Relaxed structures from a DFT study of interstitial N at the Si core of the basal 90° Shockley partial in SiC (P63mc)

They can include metastable forms and reference structures, such as a clean host or a free molecule. Learned potentials proposed many of the starting structures, and made any amorphous part.

The defect in the dipole's cell (C448NSi448, charge +3), relaxed in r2SCAN:
897
Lattice="19.5527 -20.1928 -1.5565 17.7566 20.1928 1.5522 0 0 12.3107" pbc="T T T"
Si 8.978 -2.383 -0.185
C 8.893 -5.498 -0.065
C 17.559 -17.969 -0.017
Si 19.361 -17.343 -0.01
C 19.442 -15.451 -0.012
Si 15.935 -14.794 -0.013
Si 21.237 -14.825 -0.011
C 15.963 -12.908 -0.013
C 21.278 -12.922 -0.013
Si 14.204 -12.271 -0.016
Si 19.509 -12.289 -0.012
Si 24.851 -12.317 -0.018
C 14.203 -10.402 -0.017
C 19.521 -10.396 -0.011
C 24.866 -10.401 -0.012
Si 12.431 -9.784 -0.02
Si 17.744 -9.766 -0.012
Si 23.086 -9.76 -0.01
Si 28.435 -9.779 -0.013
C 12.415 -7.914 -0.022
C 17.726 -7.873 -0.01
C 23.084 -7.843 -0.006
C 28.449 -7.846 -0.005
Si 8.886 -7.343 -0.039
Si 14.175 -7.28 -0.013
Si 19.495 -7.242 -0.007
Si 24.868 -7.21 -0.005
Si 30.248 -7.243 -0.002
C 14.137 -5.404 -0.008
C 19.448 -5.348 -0.003
C 24.852 -5.284 0
C 30.284 -5.332 0.005
Si 10.649 -4.882 -0.02
Si 5.411 -4.805 -0.022
Si 15.88 -4.748 -0.003
Si 21.212 -4.71 -0.002
Si 32.102 -4.721 0
Si 26.65 -4.645 0.016
C 10.657 -3.053 -0.008
C 5.491 -2.921 -0.018
C 15.783 -2.857 0.006
C 21.104 -2.808 0
C 32.19 -2.81 0.004
C 26.642 -2.679 0.046
Si 13.993 -2.254 0.007
Si 3.791 -2.235 0.012
Si 19.273 -2.2 0.004
Si 24.744 -2.151 0.008
Si 30.419 -2.179 0.001
C 13.791 -0.367 0.032
C 19.066 -0.312 0.011
C 35.994 -0.307 -0.003
C 24.498 -0.24 -0.012
C 4.051 -0.344 0.072
Si 5.931 0.245 0.124
Si 11.993 0.229 0.074
Si 27.605 0.573 0.256
Si 9.406 0.205 1.203
C 8.074 -3.023 1.362
C 8.966 2.094 1.414
C 20.219 -17.98 1.533
Si 22.034 -17.362 1.537
C 22.111 -15.466 1.529
C 16.795 -15.435 1.525
Si 23.915 -14.854 1.523
Si 18.58 -14.808 1.526
C 13.321 -12.88 1.523
C 18.618 -12.913 1.527
C 23.949 -12.941 1.523
Si 16.855 -12.279 1.525
Si 22.176 -12.298 1.526
C 11.548 -10.406 1.519
C 16.859 -10.398 1.526
C 22.191 -10.395 1.528
C 27.54 -10.417 1.525
Si 9.774 -9.794 1.515
Si 15.086 -9.774 1.524
Si 20.41 -9.763 1.529
Si 25.762 -9.766 1.528
C 9.768 -7.935 1.506
C 15.067 -7.892 1.524
C 20.398 -7.86 1.532
C 25.767 -7.837 1.534
Si 11.533 -7.318 1.523
Si 16.829 -7.256 1.529
Si 22.174 -7.23 1.533
Si 27.555 -7.21 1.536
C 11.514 -5.46 1.529
C 6.259 -5.449 1.515
C 16.782 -5.37 1.535
C 22.135 -5.325 1.536
C 27.564 -5.277 1.547
Si 8.032 -4.87 1.456
Si 13.247 -4.785 1.531
Si 18.535 -4.727 1.537
Si 23.91 -4.685 1.535
Si 29.391 -4.683 1.541
C 2.888 -2.868 1.542
C 13.174 -2.895 1.544
C 18.427 -2.831 1.543
C 23.822 -2.77 1.528
C 29.445 -2.76 1.547
Si 6.374 -2.354 1.526
Si 11.4 -2.309 1.528
Si 16.616 -2.217 1.547
Si 21.965 -2.184 1.534
Si 33.132 -2.19 1.54
C 21.74 -0.288 1.533
C 33.347 -0.291 1.515
Si 19.897 0.338 1.541
Si 35.16 0.332 1.531
Si 29.972 0.428 1.543
Si 24.919 0.561 1.549
C 19.728 2.226 1.544
C 30.06 2.298 1.544
Si 5.177 2.795 1.545
Si 10.751 2.754 1.517
Si 16.149 2.823 1.549
Si 21.454 2.889 1.546
Si 31.859 2.903 1.539
C 5.242 4.696 1.537
C 10.686 4.656 1.533
C 16.066 4.712 1.544
C 21.392 4.762 1.542
C 26.656 4.838 1.549
C 31.908 4.778 1.537
Si 7.052 5.302 1.51
Si 12.466 5.311 1.541
Si 17.83 5.361 1.543
Si 23.133 5.43 1.543
Si 28.42 5.468 1.537
C 7.074 7.225 1.529
C 12.443 7.22 1.542
C 17.797 7.253 1.542
C 23.115 7.297 1.539
C 28.42 7.323 1.533
Si 10.653 7.843 1.54
Si 16.009 7.869 1.543
Si 21.334 7.903 1.54
Si 26.649 7.932 1.533
C 10.66 9.762 1.545
C 16.008 9.763 1.545
C 21.328 9.774 1.539
C 26.644 9.784 1.53
Si 14.231 10.393 1.546
Si 19.556 10.404 1.542
Si 24.867 10.398 1.534
C 19.573 12.291 1.544
C 24.868 12.26 1.532
Si 16.044 12.925 1.549
Si 21.348 12.907 1.541
C 21.391 14.786 1.543
Si 27.639 -2.144 1.603
C 11.158 -0.421 1.595
C 1.337 -0.316 1.552
C 16.403 -0.331 1.566
Si 3.149 0.303 1.569
Si 14.572 0.285 1.588
C 3.344 2.194 1.552
C 14.384 2.177 1.553
C 24.928 2.36 1.551
Si 26.668 2.999 1.589
C 14.255 12.301 1.551
C 16.099 14.821 1.552
Si 17.897 15.449 1.551
C 18.004 17.346 1.558
Si 16.258 17.988 1.556
C 6.744 -0.519 1.76
C 27.959 -0.24 1.798
C 8.277 -0.524 2.473
Si 8.811 -2.353 2.906
Si 8.885 -7.329 3.042
C 8.882 -5.473 3.018
Si 10.622 -4.826 3.049
C 30.77 -0.254 3.035
Si 7.938 2.716 2.973
C 7.95 4.639 3.028
C 17.562 -17.967 3.064
Si 19.361 -17.341 3.069
C 19.443 -15.449 3.067
Si 15.948 -14.778 3.065
Si 21.236 -14.823 3.067
C 15.972 -12.898 3.065
C 21.277 -12.921 3.066
Si 14.208 -12.27 3.064
Si 19.509 -12.288 3.067
Si 24.852 -12.319 3.06
C 14.206 -10.402 3.064
C 19.52 -10.395 3.068
C 24.866 -10.403 3.067
Si 12.434 -9.787 3.059
Si 17.743 -9.766 3.067
Si 23.085 -9.763 3.069
Si 28.435 -9.776 3.067
C 12.421 -7.923 3.056
C 17.725 -7.873 3.069
C 23.08 -7.847 3.072
C 28.447 -7.841 3.076
Si 14.178 -7.281 3.062
Si 19.495 -7.243 3.071
Si 24.861 -7.214 3.074
Si 30.242 -7.226 3.08
C 14.14 -5.405 3.065
C 19.448 -5.349 3.075
C 24.837 -5.292 3.077
C 30.268 -5.298 3.09
Si 5.412 -4.811 3.064
Si 15.881 -4.746 3.074
Si 21.211 -4.71 3.077
Si 26.626 -4.654 3.079
Si 32.096 -4.712 3.08
C 5.497 -2.935 3.073
C 10.579 -2.934 3.058
C 15.78 -2.853 3.083
C 21.109 -2.807 3.077
C 32.177 -2.807 3.085
C 26.571 -2.711 3.078
Si 3.786 -2.244 3.082
Si 13.984 -2.247 3.089
Si 19.277 -2.2 3.08
Si 24.689 -2.155 3.066
Si 30.409 -2.138 3.082
C 13.705 -0.367 3.143
C 3.967 -0.347 3.112
C 19.077 -0.312 3.081
C 24.388 -0.254 3.06
C 35.995 -0.305 3.079
Si 5.764 0.242 3.148
Si 0.502 0.321 3.096
Si 17.253 0.314 3.091
Si 22.51 0.379 3.081
Si 32.558 0.362 3.058
C 6.062 2.131 3.069
C 11.662 2.118 3.088
C 17.073 2.205 3.085
C 22.35 2.259 3.083
C 32.692 2.252 3.072
C 27.525 2.392 3.13
Si 13.45 2.78 3.092
Si 18.816 2.851 3.082
Si 34.481 2.871 3.075
Si 24.053 2.957 3.111
Si 29.278 3.021 3.091
C 13.376 4.678 3.082
C 18.738 4.734 3.08
C 24.025 4.811 3.083
C 29.292 4.859 3.072
Si 9.755 5.272 3.067
Si 15.152 5.334 3.084
Si 20.487 5.389 3.079
Si 31.069 5.446 3.077
Si 25.772 5.469 3.082
C 9.756 7.201 3.077
C 15.122 7.236 3.083
C 20.46 7.271 3.077
C 25.766 7.323 3.073
Si 7.976 7.852 3.072
Si 13.332 7.852 3.083
Si 18.677 7.886 3.08
Si 23.988 7.926 3.074
Si 29.309 7.931 3.074
C 13.335 9.758 3.086
C 18.672 9.769 3.081
C 23.983 9.783 3.073
Si 11.557 10.4 3.087
Si 16.898 10.399 3.083
Si 22.209 10.404 3.078
C 11.578 12.323 3.096
C 16.921 12.297 3.086
C 22.218 12.279 3.079
Si 13.375 12.934 3.091
Si 18.702 12.921 3.085
Si 23.992 12.88 3.071
C 13.422 14.838 3.097
C 18.756 14.81 3.088
Si 20.542 15.432 3.085
Si 15.233 15.458 3.093
C 15.334 17.359 3.097
Si 18.913 17.98 3.097
Si 11.821 0.219 3.19
Si 27.855 0.599 3.474
Si 8.34 0.214 4.295
C 8.06 -3.002 4.496
Si 29.973 0.546 4.512
C 8.794 2.081 4.504
C 20.215 -17.979 4.61
Si 22.029 -17.36 4.613
C 22.109 -15.465 4.605
C 16.795 -15.437 4.604
Si 23.913 -14.852 4.599
Si 18.579 -14.809 4.607
C 13.317 -12.888 4.601
C 18.618 -12.914 4.606
C 23.948 -12.94 4.599
Si 16.855 -12.28 4.606
Si 22.175 -12.299 4.605
C 11.549 -10.404 4.598
C 16.859 -10.398 4.606
C 22.19 -10.395 4.607
C 27.539 -10.416 4.602
Si 9.774 -9.795 4.591
Si 15.086 -9.772 4.604
Si 20.41 -9.763 4.608
Si 25.761 -9.765 4.606
C 9.768 -7.937 4.58
C 15.067 -7.89 4.604
C 20.398 -7.859 4.61
C 25.764 -7.835 4.612
Si 11.532 -7.316 4.587
Si 16.829 -7.256 4.608
Si 22.174 -7.228 4.612
Si 27.55 -7.201 4.616
C 6.26 -5.455 4.596
C 11.513 -5.454 4.582
C 16.782 -5.37 4.612
C 22.136 -5.322 4.617
C 27.542 -5.258 4.627
Si 8.024 -4.861 4.555
Si 13.254 -4.796 4.605
Si 18.535 -4.727 4.615
Si 23.911 -4.679 4.622
Si 29.347 -4.632 4.616
C 2.891 -2.861 4.623
C 13.189 -2.917 4.616
C 18.428 -2.831 4.619
C 23.827 -2.759 4.626
C 29.336 -2.636 4.614
Si 11.419 -2.362 4.628
Si 6.378 -2.295 4.61
Si 16.619 -2.217 4.621
Si 21.962 -2.18 4.621
Si 33.133 -2.186 4.613
C 1.349 -0.316 4.646
C 16.416 -0.331 4.627
C 21.724 -0.29 4.617
C 33.348 -0.288 4.606
Si 14.598 0.287 4.643
Si 19.892 0.337 4.622
Si 35.157 0.336 4.617
Si 25.091 0.423 4.629
C 3.357 2.189 4.636
C 14.399 2.179 4.625
C 19.717 2.225 4.62
C 24.944 2.309 4.626
C 30.134 2.393 4.612
Si 10.681 2.681 4.601
Si 5.197 2.781 4.63
Si 16.156 2.826 4.623
Si 21.443 2.885 4.621
Si 31.895 2.943 4.616
Si 26.643 3.023 4.627
C 10.652 4.615 4.612
C 5.249 4.686 4.617
C 16.07 4.713 4.621
C 21.386 4.762 4.615
C 31.932 4.808 4.613
C 26.649 4.862 4.623
Si 7.059 5.289 4.59
Si 12.449 5.29 4.618
Si 17.832 5.362 4.619
Si 23.122 5.444 4.612
Si 28.419 5.471 4.617
C 7.076 7.217 4.606
C 12.435 7.21 4.62
C 17.798 7.254 4.619
C 23.11 7.307 4.61
C 28.421 7.327 4.615
Si 10.65 7.843 4.617
Si 16.011 7.87 4.62
Si 21.331 7.907 4.615
Si 26.648 7.939 4.61
C 10.658 9.762 4.622
C 16.009 9.763 4.622
C 21.326 9.778 4.616
C 26.643 9.789 4.606
Si 14.232 10.396 4.623
Si 19.554 10.405 4.62
Si 24.867 10.403 4.611
C 14.257 12.303 4.628
C 19.572 12.292 4.622
C 24.869 12.266 4.609
Si 16.046 12.925 4.626
Si 21.347 12.907 4.619
C 16.101 14.821 4.63
C 21.39 14.785 4.621
Si 17.898 15.451 4.629
C 18.006 17.349 4.636
Si 16.26 17.99 4.635
Si 27.392 -2.108 4.66
C 6.593 -0.4 4.69
C 26.833 -0.252 4.737
Si 3.175 0.299 4.67
C 11.03 -0.534 4.838
C 9.487 -0.553 5.513
Si 8.978 -2.383 5.971
C 17.556 -17.97 6.147
C 19.441 -15.452 6.147
Si 15.932 -14.796 6.141
Si 21.236 -14.826 6.146
C 15.963 -12.909 6.142
C 21.277 -12.922 6.145
Si 14.203 -12.274 6.141
Si 19.508 -12.289 6.145
Si 24.85 -12.316 6.138
C 14.203 -10.403 6.141
C 19.52 -10.396 6.147
C 24.865 -10.401 6.145
Si 12.431 -9.783 6.137
Si 17.743 -9.767 6.146
Si 23.084 -9.761 6.147
Si 28.435 -9.776 6.142
C 12.415 -7.913 6.134
C 17.726 -7.873 6.147
C 28.447 -7.841 6.149
Si 8.885 -7.343 6.117
Si 14.176 -7.28 6.143
Si 30.242 -7.227 6.141
C 8.893 -5.498 6.091
C 14.138 -5.404 6.148
C 30.269 -5.301 6.137
Si 10.649 -4.883 6.136
Si 5.411 -4.805 6.134
Si 32.092 -4.707 6.146
C 10.658 -3.053 6.148
C 5.491 -2.921 6.138
C 32.168 -2.797 6.14
Si 30.395 -2.127 6.133
C 30.67 -0.227 6.09
Si 32.507 0.367 6.128
C 11.69 2.119 6.144
Si 7.95 2.72 6.092
Si 24.028 2.982 6.136
C 7.953 4.642 6.127
C 24.013 4.836 6.138
Si 9.756 5.276 6.147
Si 25.758 5.497 6.143
C 25.76 7.344 6.147
Si 7.976 7.853 6.149
Si 23.984 7.933 6.15
C 23.98 9.788 6.15
Si 19.358 -17.344 6.15
C 23.081 -7.845 6.151
Si 19.495 -7.242 6.15
Si 24.862 -7.211 6.153
C 19.447 -5.348 6.154
C 24.838 -5.29 6.162
Si 15.881 -4.747 6.152
Si 21.21 -4.708 6.157
Si 26.627 -4.647 6.185
C 15.785 -2.856 6.161
C 21.103 -2.807 6.16
C 26.576 -2.704 6.235
Si 13.995 -2.253 6.162
Si 3.791 -2.235 6.167
Si 19.272 -2.198 6.16
Si 24.676 -2.125 6.195
C 13.793 -0.366 6.187
C 4.05 -0.343 6.229
C 19.06 -0.311 6.161
C 35.985 -0.305 6.16
C 24.317 -0.23 6.171
Si 11.994 0.229 6.229
Si 0.488 0.323 6.173
Si 17.239 0.314 6.171
Si 22.505 0.376 6.167
C 6.093 2.141 6.185
C 17.066 2.205 6.165
C 22.334 2.263 6.152
C 32.691 2.252 6.151
C 27.489 2.382 6.163
Si 13.464 2.792 6.156
Si 18.812 2.85 6.161
Si 34.478 2.869 6.157
Si 29.276 2.973 6.156
C 13.381 4.685 6.158
C 18.737 4.734 6.158
C 29.282 4.829 6.156
Si 15.156 5.337 6.158
Si 20.487 5.39 6.156
Si 31.063 5.434 6.153
C 9.756 7.203 6.154
C 15.124 7.238 6.159
C 20.461 7.272 6.155
Si 13.332 7.852 6.158
Si 18.677 7.886 6.158
Si 29.31 7.934 6.152
C 13.335 9.758 6.16
C 18.672 9.769 6.159
Si 11.557 10.4 6.161
Si 16.898 10.399 6.161
Si 22.207 10.406 6.155
C 11.579 12.322 6.166
C 16.922 12.297 6.164
C 22.217 12.28 6.156
Si 13.376 12.936 6.166
Si 18.702 12.922 6.162
Si 23.992 12.877 6.15
C 13.423 14.84 6.17
C 18.757 14.811 6.166
Si 20.543 15.435 6.164
Si 15.233 15.459 6.168
C 15.334 17.36 6.171
Si 18.914 17.981 6.178
Si 5.931 0.245 6.28
Si 27.346 0.567 6.283
Si 9.407 0.205 7.358
C 8.075 -3.023 7.518
Si 8.033 -4.87 7.611
C 8.966 2.094 7.569
C 20.217 -17.982 7.69
Si 22.032 -17.363 7.693
C 22.11 -15.467 7.686
C 16.785 -15.443 7.682
Si 23.914 -14.854 7.679
Si 18.573 -14.812 7.684
C 13.316 -12.894 7.678
C 18.614 -12.916 7.683
C 23.949 -12.941 7.679
Si 16.85 -12.286 7.682
Si 22.175 -12.298 7.683
C 11.549 -10.407 7.677
C 16.858 -10.402 7.683
C 22.192 -10.394 7.686
C 27.54 -10.417 7.68
Si 9.774 -9.796 7.673
Si 15.085 -9.775 7.68
Si 20.41 -9.763 7.686
Si 25.762 -9.764 7.684
C 9.768 -7.936 7.663
C 15.067 -7.893 7.681
C 20.399 -7.859 7.689
C 25.768 -7.835 7.69
Si 11.533 -7.319 7.679
Si 16.829 -7.256 7.686
Si 22.175 -7.226 7.69
Si 27.556 -7.207 7.694
C 11.514 -5.461 7.684
C 6.259 -5.449 7.67
C 16.782 -5.369 7.691
C 22.135 -5.322 7.696
C 27.569 -5.275 7.704
Si 13.247 -4.784 7.686
Si 18.535 -4.726 7.694
Si 23.909 -4.675 7.702
Si 29.399 -4.688 7.692
C 2.887 -2.867 7.698
C 13.175 -2.895 7.699
C 18.427 -2.829 7.701
C 23.81 -2.765 7.718
C 29.468 -2.779 7.692
Si 6.375 -2.354 7.682
Si 11.4 -2.309 7.683
Si 16.617 -2.216 7.704
Si 21.952 -2.171 7.704
Si 33.121 -2.189 7.685
Si 27.682 -2.138 7.716
C 11.159 -0.421 7.75
C 1.334 -0.316 7.709
C 16.405 -0.33 7.722
C 21.687 -0.284 7.694
C 28.201 -0.266 7.654
C 33.309 -0.289 7.685
Si 3.147 0.303 7.725
Si 14.573 0.285 7.744
Si 19.884 0.337 7.699
Si 35.138 0.333 7.696
Si 29.942 0.391 7.673
Si 25.004 0.611 7.684
C 3.343 2.194 7.708
C 14.384 2.177 7.709
C 19.717 2.227 7.698
C 30.072 2.274 7.684
C 24.872 2.451 7.684
Si 5.177 2.795 7.701
Si 10.751 2.754 7.673
Si 16.15 2.823 7.705
Si 21.443 2.889 7.693
Si 31.853 2.893 7.688
Si 26.611 3.098 7.667
C 5.242 4.696 7.692
C 10.686 4.656 7.688
C 16.067 4.712 7.699
C 21.388 4.766 7.694
C 31.908 4.773 7.691
C 26.643 4.909 7.678
Si 7.052 5.302 7.665
Si 12.466 5.31 7.697
Si 17.831 5.361 7.698
Si 23.127 5.442 7.689
Si 28.421 5.478 7.689
C 7.074 7.225 7.684
C 12.443 7.221 7.697
C 17.798 7.253 7.697
C 23.113 7.307 7.69
C 28.423 7.332 7.69
Si 10.653 7.843 7.694
Si 16.01 7.869 7.699
Si 21.333 7.907 7.694
Si 26.648 7.937 7.69
C 10.659 9.762 7.698
C 16.008 9.763 7.7
C 21.327 9.777 7.695
C 26.643 9.788 7.686
Si 14.231 10.394 7.7
Si 19.555 10.405 7.698
Si 24.866 10.399 7.689
C 14.256 12.302 7.703
C 19.573 12.292 7.7
C 24.868 12.261 7.687
Si 16.045 12.925 7.703
Si 21.348 12.908 7.697
C 16.1 14.821 7.706
C 21.391 14.787 7.699
Si 17.896 15.45 7.706
C 18.002 17.348 7.712
Si 16.256 17.99 7.71
C 6.745 -0.52 7.915
C 8.278 -0.524 8.628
Si 27.143 0.67 8.778
Si 8.811 -2.354 9.061
Si 7.939 2.716 9.128
C 17.551 -17.972 9.221
Si 19.355 -17.344 9.225
C 19.438 -15.452 9.222
Si 15.927 -14.8 9.219
Si 21.233 -14.825 9.222
C 15.961 -12.913 9.22
C 21.276 -12.922 9.221
Si 14.202 -12.278 9.218
Si 19.507 -12.29 9.222
Si 24.853 -12.318 9.215
C 14.204 -10.408 9.218
C 19.52 -10.396 9.224
C 24.868 -10.402 9.222
Si 12.433 -9.789 9.215
Si 17.743 -9.768 9.222
Si 23.088 -9.759 9.224
Si 28.436 -9.778 9.221
C 12.422 -7.924 9.213
C 17.726 -7.873 9.224
C 23.087 -7.84 9.228
C 28.45 -7.847 9.229
Si 8.885 -7.331 9.197
Si 14.177 -7.281 9.218
Si 19.495 -7.242 9.227
Si 24.871 -7.203 9.229
Si 30.249 -7.244 9.226
C 8.882 -5.474 9.174
C 14.14 -5.405 9.221
C 19.448 -5.347 9.232
C 24.858 -5.274 9.235
C 30.286 -5.336 9.229
Si 5.411 -4.811 9.22
Si 10.622 -4.827 9.204
Si 15.88 -4.746 9.229
Si 21.211 -4.707 9.235
Si 32.104 -4.723 9.228
Si 26.656 -4.625 9.238
C 5.497 -2.936 9.229
C 10.579 -2.934 9.213
C 15.78 -2.852 9.239
C 21.104 -2.805 9.244
C 32.194 -2.816 9.231
Si 3.785 -2.245 9.237
Si 13.984 -2.247 9.244
Si 19.274 -2.198 9.242
Si 30.429 -2.178 9.235
Si 24.713 -2.098 9.235
C 19.072 -0.31 9.246
C 30.672 -0.273 9.238
C 35.984 -0.306 9.236
C 24.292 -0.21 9.211
Si 32.495 0.35 9.238
Si 22.495 0.383 9.22
C 6.063 2.131 9.224
C 11.663 2.118 9.244
C 17.072 2.206 9.243
C 32.666 2.237 9.233
C 22.33 2.268 9.235
C 27.476 2.427 9.159
Si 13.451 2.781 9.248
Si 18.817 2.852 9.238
Si 34.462 2.862 9.235
Si 24.02 2.997 9.233
Si 29.245 2.965 9.2
C 7.95 4.639 9.183
C 13.376 4.678 9.238
C 18.74 4.735 9.237
C 24.013 4.843 9.239
C 29.281 4.822 9.222
Si 9.755 5.272 9.222
Si 15.153 5.334 9.239
Si 20.49 5.39 9.234
Si 31.055 5.426 9.228
Si 25.767 5.477 9.237
C 9.756 7.201 9.232
C 15.123 7.236 9.238
C 20.462 7.273 9.234
C 25.766 7.329 9.234
Si 7.976 7.853 9.226
Si 13.332 7.852 9.238
Si 18.678 7.886 9.236
Si 23.987 7.926 9.232
Si 29.31 7.929 9.23
C 13.335 9.758 9.239
C 18.672 9.769 9.237
C 23.982 9.783 9.23
Si 11.557 10.4 9.236
Si 16.898 10.399 9.239
Si 22.208 10.404 9.233
C 11.577 12.323 9.237
C 16.921 12.297 9.241
C 22.218 12.279 9.234
Si 13.374 12.935 9.24
Si 18.701 12.922 9.24
Si 23.992 12.879 9.227
C 13.421 14.84 9.24
C 18.755 14.81 9.243
Si 20.541 15.432 9.24
Si 15.23 15.46 9.243
C 15.327 17.363 9.245
C 26.66 -2.641 9.26
C 13.706 -0.366 9.299
C 3.968 -0.348 9.267
Si 5.764 0.241 9.303
Si 11.822 0.219 9.345
Si 0.496 0.32 9.252
Si 17.252 0.315 9.252
Si 18.911 17.98 9.252
N 26.698 0.059 10.3
Si 8.34 0.214 10.45
Si 9.774 -9.797 10.747
C 9.769 -7.939 10.735
Si 11.532 -7.316 10.742
C 11.513 -5.455 10.737
Si 8.024 -4.861 10.71
C 8.06 -3.002 10.651
Si 29.824 0.412 10.742
Si 25.075 0.514 10.707
C 8.794 2.081 10.66
Si 26.641 2.977 10.746
Si 7.059 5.289 10.745
C 20.216 -17.98 10.762
Si 22.03 -17.36 10.767
C 22.109 -15.465 10.759
C 16.785 -15.443 10.758
Si 23.914 -14.852 10.753
Si 18.574 -14.812 10.76
C 13.314 -12.896 10.757
C 18.614 -12.916 10.761
C 23.949 -12.94 10.754
Si 16.851 -12.285 10.759
Si 22.175 -12.298 10.759
C 11.549 -10.41 10.753
C 16.858 -10.401 10.76
C 22.192 -10.393 10.761
C 27.54 -10.418 10.757
Si 15.085 -9.774 10.757
Si 20.411 -9.762 10.762
Si 25.763 -9.765 10.761
C 15.067 -7.891 10.758
C 20.402 -7.857 10.765
C 25.769 -7.835 10.767
Si 16.829 -7.256 10.762
Si 22.179 -7.224 10.767
Si 27.556 -7.206 10.768
C 6.26 -5.456 10.752
C 16.781 -5.37 10.768
C 22.144 -5.317 10.771
C 27.568 -5.265 10.779
Si 13.253 -4.796 10.76
Si 18.533 -4.727 10.771
Si 23.923 -4.67 10.771
Si 29.404 -4.701 10.772
C 2.89 -2.862 10.777
C 13.188 -2.917 10.771
C 18.424 -2.831 10.777
C 29.473 -2.798 10.779
C 23.847 -2.749 10.78
Si 11.419 -2.362 10.783
Si 6.378 -2.295 10.765
Si 16.616 -2.217 10.778
Si 21.973 -2.177 10.778
Si 27.678 -2.177 10.836
Si 33.133 -2.196 10.77
C 6.593 -0.4 10.845
C 1.35 -0.317 10.798
C 16.415 -0.331 10.786
C 21.734 -0.285 10.781
C 33.327 -0.297 10.769
Si 3.176 0.298 10.824
Si 14.597 0.287 10.8
Si 19.892 0.34 10.786
Si 35.145 0.331 10.774
C 3.358 2.188 10.791
C 14.399 2.179 10.782
C 19.721 2.227 10.782
C 30.027 2.286 10.757
C 24.908 2.357 10.76
Si 10.681 2.681 10.756
Si 5.197 2.781 10.785
Si 16.157 2.826 10.78
Si 21.446 2.89 10.771
Si 31.831 2.89 10.763
C 10.653 4.615 10.767
C 5.249 4.686 10.772
C 16.071 4.714 10.777
C 21.389 4.765 10.776
C 26.656 4.828 10.771
C 31.899 4.769 10.769
Si 12.449 5.29 10.773
Si 17.833 5.362 10.776
Si 23.127 5.445 10.776
Si 28.418 5.453 10.763
C 7.077 7.217 10.761
C 12.435 7.209 10.775
C 17.799 7.254 10.775
C 23.112 7.306 10.774
C 28.421 7.314 10.767
Si 10.651 7.843 10.772
Si 16.011 7.87 10.776
Si 21.332 7.907 10.774
Si 26.65 7.931 10.769
C 10.66 9.762 10.775
C 16.008 9.763 10.777
C 21.327 9.777 10.773
C 26.644 9.782 10.764
Si 14.231 10.395 10.777
Si 19.555 10.404 10.775
Si 24.868 10.398 10.767
C 14.255 12.304 10.78
C 19.572 12.291 10.778
C 24.87 12.263 10.764
Si 16.044 12.926 10.78
Si 21.347 12.906 10.775
C 16.098 14.822 10.782
C 21.39 14.784 10.777
Si 17.896 15.451 10.783
C 18.001 17.35 10.79
Si 16.254 17.989 10.788
C 11.029 -0.534 10.993
C 27.944 -0.303 11.024
C 9.486 -0.553 11.669
Si 7.95 2.72 12.247
C 30.635 -0.266 12.284
Si 0.492 0.321 12.324
Si 17.239 0.314 12.33
Si 22.513 0.398 12.308
Si 32.5 0.354 12.297
C 6.094 2.141 12.34
C 11.689 2.119 12.3
C 17.07 2.205 12.323
C 32.66 2.24 12.304
C 22.354 2.268 12.316
C 27.473 2.354 12.336
Si 13.463 2.792 12.311
Si 18.816 2.851 12.319
Si 34.463 2.863 12.309
Si 24.054 2.976 12.293
Si 29.261 2.969 12.307
C 7.954 4.642 12.283
C 13.381 4.685 12.313
C 18.738 4.734 12.316
C 24.025 4.821 12.314
C 29.276 4.818 12.309
Si 9.756 5.276 12.302
Si 15.156 5.337 12.313
Si 20.488 5.389 12.314
Si 31.056 5.425 12.308
Si 25.78 5.456 12.311
C 9.757 7.204 12.309
C 15.124 7.237 12.314
C 20.461 7.271 12.313
C 25.769 7.314 12.308
Si 7.976 7.852 12.304
Si 13.333 7.851 12.313
Si 18.677 7.886 12.314
Si 23.991 7.921 12.31
Si 29.308 7.926 12.305
C 13.337 9.757 12.315
C 18.672 9.769 12.315
C 23.985 9.78 12.307
Si 11.559 10.396 12.317
Si 16.897 10.399 12.316
Si 22.21 10.402 12.311
C 11.581 12.314 12.323
C 16.92 12.297 12.319
C 22.219 12.277 12.312
Si 13.376 12.931 12.322
Si 18.701 12.922 12.317
Si 23.993 12.876 12.306
C 13.425 14.835 12.326
C 18.755 14.811 12.32
Si 20.542 15.434 12.319
Si 15.233 15.457 12.324
C 15.335 17.358 12.328
Si 18.913 17.98 12.332
